crystal  case  theory  shortest F–Al interatomic distance [Å]  additional expansion perpendicular to the boundary plane vs. the clean boundary [Å]
F at the Σ5 (310)[001] symmetric tilt grain boundary of Al (fcc)  substituting for Al, 0.99 solute atoms per nm²  DFT (r2SCAN)  1.82  -0.01